First-principles data

At the DFT (PBEsol) level, the (010) surface of RbHgF2Br (P21/m) (9.7 Å film) shows an E_vac − E_VBM of 6.28 eV.
At the EAM (force field) level, Al4Co3 (R-3m, No. 166) shows a B_0 of 140 GPa.
At the DFT (PBEsol) level, the (10-10) surface of Pb3Se2Te (P-3m1) (11.4 Å film) shows an electron affinity (EA) of 4.08 eV.
According to MS-B86bl, TaTi4C5 (I4/m) (remark: doubtful: it includes the strain energy of another functional's geometry) has an E_f of -0.90 eV atom⁻¹.